transition-state theory on ωB97M-V//r2SCAN+rVV10 predicts that the reaction Ru(tmm)(CO)3 → Ru(tmm)(CO)2* + CO (Ru(tmm)(CO)3 = tricarbonyl(trimethylenemethane)ruthenium) at a full inhibitor layer of (tert-butyl)(dimethylamino)dimethylsilane (bound by SiMe2(tBu)(NMe2) + H* → SiC6H15* + C2H7N; 2.1 per nm²) on a-SiO2 (4.1 OH/nm²) (A = 1.45 nm², P = 10 Pa) (remark: not checked against measurements; from a constrained structure, not a true saddle; one patch of a glass that a learned potential made; the slab has a lower form; with estimated vibrations) has a log10 of the net rate per site in s⁻¹ at 150 °C, ignoring competing reactions of -16.1, a log10 of the net rate per site in s⁻¹ at 250 °C, ignoring competing reactions of -13.4 and a log10 of the net rate per site in s⁻¹ at 350 °C, ignoring competing reactions of -11.5.